DFT results

Within DFT-PBEsol, the ZnSiSb2(11-20) surface in R3m, no. 160 (10.7 Å thick film) is found to have a surface energy σ of 0.52 J m-2. the tellurium-I(0001) surface (10.0 Å thick film) was studied in DFT-PBE, where its surface energy σ equals 0.33 J m-2. Within MACE-MPA-0+D3(BJ) (machine-learned potential), the CaMgO4(001) surface in P2_1/c, no. 14 (5.2 Å thick film) is found to have a surface energy σ of 0.92 J m-2. The (110) surface of NaH in Fm-3m (11.9 Å film) was studied in DFT (LDA), where its surface energy σ equals 0.60 J m-2.